Calculated properties

[r2SCAN+rVV10 shifted to the HSE06 gap] germanium selenide (Cmcm, #63): calculated absorption onset relative to the band gap = 0.39 eV, energy at which direct absorption first reaches 10 per micrometre = 1.47 eV, photovoltaic efficiency limit of a 0.5 μm film from direct optical transitions = 19.0 %
[r2SCAN+rVV10] CsNa₂LiCl₄ (Cmcm, #63): ⟨V_Bader⟩(Cs) = 36.0 Å³, ⟨V_Bader⟩(Na) = 9.5 Å³, ⟨V_Bader⟩(Li) = 3.4 Å³, ⟨V_Bader⟩(Cl) = 35.8 Å³
[r2SCAN+rVV10] Cs₂TlBr₃ (C2/m, #12): E_f = -1.64 eV atom⁻¹
[DFT-r2SCAN] Rb₂K₂F₅ (Cmce, #64): electron occupation of the 4p subshell per rubidium atom = 6.0, rubidium 4p band centre (filled states only, Fermi level at zero) = -7.41 eV, electron occupation of the 3p subshell per potassium atom = 6.0, potassium 3p band centre (filled states only, Fermi level at zero) = -9.75 eV, electron occupation of the 2p subshell per fluorine atom = 5.7, fluorine 2p band centre (filled states only, Fermi level at zero) = -0.91 eV
[DFT-r2SCAN] Pt₂CoAl (I4/mmm, #139) (remark: metallic, and in good metals electrons carry most of the heat): Pugh's ratio B/G = 2.24, v_l = 4.90 km/s, shear sound velocity = 2.59 km/s, mean sound speed = 2.90 km/s, Debye temperature (Θ_D) = 360 K, minimum lattice thermal conductivity κ_min = 0.98 W/(m·K)
[DFT-r2SCAN] Sc3CBi (Cmcm): electron occupation of the 3d subshell per scandium atom = 1.8, scandium 3d band centre (filled states only, Fermi level at zero) = -1.94 eV, electron occupation of the 2p subshell per carbon atom = 3.5, carbon 2p band centre (filled states only, Fermi level at zero) = -2.54 eV, electron occupation of the 6s subshell per bismuth atom = 1.7, bismuth 6s band centre (filled states only, Fermi level at zero) = -11.63 eV
[DFT-r2SCAN] AgCrTiS₄ (Cm, #8): net magnetic moment μ = 0.00 μB per atom
[r2SCAN+rVV10 shifted to the HSE06 gap] Ba₂SiTe₄ (P2₁/m, #11): refractive index n for 589 nm light polarised nearly normal to the b–c plane = 2.83, n (E ∥ b, λ = 589 nm) = 2.86, n(589 nm) at 9° from c = 2.91
[DFT-r2SCAN] Ti₂NbP (Pnma, #62): V/N = 15.6 A^3/atom
[r2SCAN+U] Cu₂Co₃O₈ (P1̄, #2): E_f = -0.84 eV atom⁻¹
[DFT-r2SCAN] RbKTe (Pnma, #62): r2SCAN band gap without spin-orbit coupling = 2.53 eV
[DFT-r2SCAN] GaAl (I4₁/amd, #141): distance between the nearest gallium and aluminum atoms = 2.80 Å
[DFT-HSE06] Ag₂Cr₂USe₆ (C2/m, #12): calculated min. direct gap = 0.89 eV
[DFT-r2SCAN] Y₂CSe (R3m, #160): distance between the nearest yttrium and carbon atoms = 2.53 Å, distance between the nearest yttrium and selenium atoms = 2.94 Å
[DFT-r2SCAN] Ca₄Pt₂In₅ (P2/m, #10): resistivity × MFP, worst axis = 21.2 ×10⁻¹⁶ Ω m²
[r2SCAN+rVV10] YAgCdCl₆ (P3̄1c, #163): main component V_zz of the EFG tensor at Ag = 0.018 ×10²¹ V/m², Ag quadrupolar asymmetry parameter η_Q = 0.00, main component V_zz of the EFG tensor at Y = 1.09 ×10²¹ V/m², Y quadrupolar asymmetry parameter η_Q = 0.00, main component V_zz of the EFG tensor at Cd = 0.66 ×10²¹ V/m², Cd quadrupolar asymmetry parameter η_Q = 0.00
[r2SCAN+rVV10] KHfCl14 (P1): magnitude of e²qQ/h at the Hf site = 1726 MHz, highest-frequency Hf NQR line = 360 MHz
[r2SCAN+U+rVV10] CrOCl (Pmmn): convex hull distance ΔE_hull = 24 meV atom⁻¹, D_calc = 3.62 g/cc; vs experiment: density = 3.5 g/cm³
[DFT-r2SCAN] Gd2Ir2O7 (Fd-3m): electron occupation of the 2p subshell per oxygen atom = 4.9, oxygen 2p band centre (filled states only, Fermi level at zero) = -4.45 eV
[r2SCAN+rVV10] C₆H₁₆F₂N₄O₂ (P1, #1): convex hull distance ΔE_hull = 102 meV atom⁻¹, cohesive energy per atom = 4.25 eV atom⁻¹, D_calc = 1.53 g/cc
[DFT-r2SCAN] La₃NiSn (P6₃/mmc, #194), Sn-119 Mossbauer data: Sn Mössbauer shift δ (w.r.t. CaSnO₃ or SnO₂) = 1.84 mm/s, quadrupole splitting (QS) at the Sn site = 0.43 mm/s, main component V_zz of the EFG tensor at Sn = -5.21 ×10²¹ V/m², Sn quadrupolar asymmetry parameter η_Q = 0.00
[r2SCAN+rVV10] C10H14Cu2I2N4Se2 (P21/c): hole effective mass along c = 3.6 m_e, m_h* (∥ b) = 15 m_e
[DFT-r2SCAN] Sc2Hf2Rh3 (R-3m): ⟨V_Bader⟩(Sc) = 12.3 Å³, ⟨V_Bader⟩(Hf) = 14.2 Å³, ⟨V_Bader⟩(Rh) = 26.5 Å³
[DFT-r2SCAN] V₆Mo₅Mn (Immm, #71): resistivity × MFP, worst axis = 15.2 ×10⁻¹⁶ Ω m²